Calculations on a pair of neutral Ne and In atoms in vacuum (most stable electronic state found, E = 0 for the dissociated atoms) with scalar-relativistic Hartree-Fock (remark: not checked against measurements) yield an interaction energy at a separation of 0.2 Å of 9005.7 eV, an interaction energy at a separation of 0.25 Å of 5540.3 eV, an interaction energy at a separation of 0.3 Å of 3642.2 eV, an interaction energy at a separation of 0.35 Å of 2537.2 eV, an interaction energy at a separation of 0.4 Å of 1828.4 eV and an interaction energy at a separation of 0.45 Å of 1328.9 eV.
With r2SCAN meta-GGA, we obtain for a Zn atom (neighbours O at 1.93, 1.96, 2.16 and 2.18 Å; H at 1.64 Å; nearest metal Zn at 2.83 Å; 1.64 Å from the defect) at interstitial H (charge 0; as H on metal; nearest metals Zn at 1.6 Å, Zn at 1.8 Å, In at 2.7 Å, Zn at 2.9 Å and Zn at 2.9 Å) in amorphous InZnO_x (In/Zn = 1/5) (remark: a learned potential made the glass; the structure isn't a minimum in HSE06; the isotropic part lacks core polarization; this form is never the stable one in HSE06) an isotropic part of the ⁶⁷Zn hyperfine interaction of -6.9 MHz, a ⁶⁷Zn hyperfine principal value (smallest in magnitude) of 10.9 MHz, an intermediate-magnitude principal component of the zinc-67 hyperfine interaction of -12.0 MHz and a ⁶⁷Zn hyperfine tensor eigenvalue of greatest magnitude of -19.6 MHz.
Calculations on the bimolecular oxidative-addition reaction between RhCl(PF3)2(g) and Si2H6(g) producing Rh(SiH3)2Cl(PF3)2(g) with ωB97M-V//ωB97X-D3(BJ) (remark: this method missed its lab check on activation energies) yield a ΔH‡(298 K) relative to separated reactants on the singlet surface of -86.2 kJ mol⁻¹.
With LC-ωPBE-D3(BJ)/SMD//B3LYP-D4 with no outer waters and a literature proton hydration energy, we obtain for the one-electron reduction of [MnF2(H2O)4]⁺ to [MnF2(H2O)4] in aqueous solution (remark: the same calculation in ωB97M-V/SMD missed its lab check; the method's mean absolute error on like measurements is 0.44 V) an E⁰ vs. standard hydrogen electrode of 0.70 V.
With rev-vdW-DF2, we obtain for a 2 QL α-In2Se3 film (octahedral sides out, tetrahedral sides in) sheared from AcBbA BcCaB to AcBbA CaAbC stacking order (under -2% biaxial strain, stacking listed bottom to top, anions in uppercase) (remark: not checked against measurements; a layer's own planes slip at some shifts, so it may keep its form only by symmetry; sensitive to the choice of valence shells) a shear domain wall energy (Frenkel-Kontorova model) of 0.597 eV/nm, a Frenkel-Kontorova tensile soliton energy of 1.123 eV/nm and a width of a tensile stacking boundary according to the Frenkel-Kontorova model of 6.82 nm.
With r²SCAN+rVV10, we obtain for wurtzite AlN co-doped with Be (8.33% of cation sites) and Si (8.33% of cation sites) (zero pressure, one Al40Be4Si4N48 SQS) a crystallographic density of 3.270 g/cm3, an effective polar phonon frequency perpendicular to c of 668 cm-1 and an effective polar phonon frequency along c of 611 cm-1.
With DLPNO-CCSD(T)/CBS//B3LYP-D4 plus ωB97M-V/SMD solvation, we obtain for the aqueous cleavage of the Si-P bond of SiH2(OH)-PH2 (a cluster model of phosphorus-doped silicon) by F⁻ (3 additional explicit H₂O, etchant at 1 mol L⁻¹, associative reaction path) (remark: this method missed its lab check; the change with temperature is unreliable) a log10 of the Eyring rate constant per bond (s⁻¹) at 80 °C and 1 M etchant of 4.7.
Calculations on Rh(acac) + SiH2Cl2 → RhH(SiHCl2)(acac) (oxidative addition, gas phase) (acac: acetylacetonate) with PW6B95-D3(BJ)//ωB97X-D3(BJ) (remark: the same calculation in ωB97M-V missed its lab check on activation energies; a ground state's spin is unsure) yield an enthalpy change at 298 K from the separated reactants to the singlet activated complex of step 2 of 2 of -194.7 kJ mol⁻¹.
Calculations on the reaction OH(surface) + 1/2 Cl2(g) → Cl(surface) + 1/2 O2(g) + 1/2 H2(g) on hydroxyl-covered β-Ga2O3(010) (5.8 bridging and 5.8 terminal OH/nm²) after OH-to-Cl ligand exchange at 11.6 sites/nm² (lateral cell area of 1.37 nm²) with RPBE//r²SCAN+rVV10 (remark: not checked against measurements; a rebuilt layer, which a real surface needn't reach) yield a mean ΔE_rxn from zero up to this coverage of 1.40 eV.
With HSE06 hybrid DFT, we obtain for Sr-doped polar orthorhombic ZrO2 (Pca2₁) with Sr on 9.38% of cation sites and charge-compensating vacancies on 4.69% of O sites (zero pressure, one Zr29Sr3O61 SQS) (remark: not checked against measurements; the polar phase is strongly distorted) a Hill-averaged bulk modulus of 180 GPa and a VRH shear modulus of 78 GPa.
Calculations on the (4 3 -1) surface of Ru-Al compound RuAl [Pm-3m] (stepped surface with (110) terraces, unreconstructed) with DFT (PBEsol) (remark: not checked against measurements) yield a surface energy γ of 2.75 J/m2.
Calculations on an H atom (neighbours Ga at 1.62 Å (which has 3 O), In at 2.10 Å (4 O); nearest O at 2.60 and 2.69 Å) at an O vacancy holding one H (charge 0; as H on metal; the missing O was bonded to 2 In and 1 Ga; nearest metals In at 1.9 Å, Ga at 2.0 Å, In at 2.2 Å, Zn at 3.9 Å and Zn at 3.9 Å) in low-density a-InGaZnO4 model with ρ = 5.53 g·cm⁻³ with r2SCAN meta-GGA (remark: a learned potential made the glass; this form is never the stable one in HSE06) yield a site-projected s spin magnetisation (PAW sphere) of 0.023 electrons.